First-principles data

Formula  Space group  Case  Method  Remark  Result  lab value
SnHf2  I4/mmm  -  WC  doubtful: it includes the strain energy of another functional's geometry  E_form -0.4 eV atom⁻¹  -
PtCeSi  I41md  -  PET-OMat-S (machine-learned potential)  -  volume per atom 21 A^3/atom  -
post-perovskite magnesium metagermanate  Cmcm  -  r2SCAN meta-GGA  -  conduction-band effective mass 0.31 m_0  -
FeLa2Ba  R3m  -  WC  doubtful: it includes the strain energy of another functional's geometry  E_form 0.2 eV atom⁻¹  -
Co2Ru2MoNb  P-6m2  1/1 superlattice  DFT (PBEsol)  doubtful: two programs disagree under PBEsol  n at 589 nm 4.972; optical extinction coefficient at a wavelength of 589 nm 5.080; optical extinction coefficient at a wavelength of 193 nm 2.873  -
ordered Cd0.5Hg0.5S  P4/mmm  1/1 superlattice  N12-SX  -  theoretical bandgap energy 0.0 eV  -
scandium monotelluride  P63/mmc  -  HSE06 hybrid DFT  -  E_form -1.3 eV atom⁻¹  -
RuTa5  Cmmm  -  HSE06 hybrid DFT  -  E_form -0.3 eV atom⁻¹  -
ordered Hf0.5Ti0.5Fe4Zn  P-4m2  1/1 superlattice  SevenNet-l3i5 (machine-learned potential)  -  bulk modulus 189 GPa  -
Ba2Au3Al4As  P-4m2  -  HSE06 hybrid DFT  -  D(E) averaged from about 0.4 eV below to about 0.4 eV above EF 0.432 states/eV per atom  -
ordered RbIn0.5Ga0.5AsH  P3m1  1/1 superlattice  r2SCAN meta-GGA  -  hole effective mass mh* harmonically averaged over directions 0.224 m_0  -
MnFe3PdNi  Pm  -  HSE06 hybrid DFT  doubtful: it includes the strain energy of another functional's geometry  E_form 0.1 eV atom⁻¹  -
ordered Ba0.5Sr0.5NiZnSiGe  C222  1/1 superlattice  PET-OMat-S (machine-learned potential)  -  Voigt–Reuss–Hill shear modulus 36.11 GPa; modulus of elasticity (Hill average) 92.01 GPa; maximum phonon frequency at Γ (simulation cell) 327.5 cm-1; ν (Hill average) 0.274; longitudinal sound velocity vl (polycrystalline) 4.457 km/s; transverse acoustic velocity vT in polycrystalline form 2.486 km/s  -
Ba2ZrTiO6  Cmcm  2 + 2 superlattice  HSE06 hybrid DFT  -  crystallographic density Dx 6.212 g/cm^3; mean nearest-neighbour (NN) spacing 2.172 Å; unit-cell parameter a 8.157 Å; b-axis lattice constant 11.57 Å; length of lattice vector c 5.774 Å; mean Ti–neighbor distance (6 nearest neighbors) 1.990 Å  -
fluorite-type CuAl2  Fm-3m  -  RPA@r2SCAN  -  E_form -0.2 eV atom⁻¹  CuAl2 (I4/mcm): formation enthalpy -9.75 kcal/mol, or -0.141 eV/atom (298 K)
ordered Ta3Al0.5Ga0.5  Amm2  1/1 superlattice  optB86b-vdW  -  E_form -0.1 eV atom⁻¹  -